First-principles data

Formula, Case, Method, Remark, (+4/+3) charge transition level above the VBM of amorphous ZrO2 [eV]
V_O with 2 added H near the a-ZrO2/a-Al2O3 interface, 0.1 Å into the amorphous Al2O3 from interface 1, r2SCAN meta-GGA, one site in one model; a metastable level in HSE06; the passivant doesn't stay bonded at the defect; the defect moves or rebonds away from this site; its depth differs with its charge; the same calculation in HSE06 missed its lab check, 3.20